PBEsol on HSE06 geometries run on wurtzite AlN in P63mc, C_N-Mg_Al, charge +1, spin 1/2, about C1 symmetry, nucleus: Al with 3 N at 1.86 to 1.88 Å and 1 C at 1.93 Å, 1.93 Å from the atom with the most spin (remark: this charge is never the stable one; the isotropic part lacks core polarization) finished: isotropic ²⁷Al HFCC = -20.4 MHz, ²⁷Al dipolar hyperfine coupling b (A_∥ = a_iso + 2b) = -0.45 MHz
HSE06 run on alpha-Al2O3 in R-3c, Ga on Al's site next to a vacancy of Al, charge -2, spin 1/2, about C1 symmetry, nucleus: Al with 6 O at 1.83 to 1.96 Å, 1.86 Å from the atom with the most spin (remark: the isotropic part lacks core polarization) finished: isotropic ²⁷Al HFCC = -25.3 MHz, ²⁷Al dipolar hyperfine coupling b (A_∥ = a_iso + 2b) = 1.29 MHz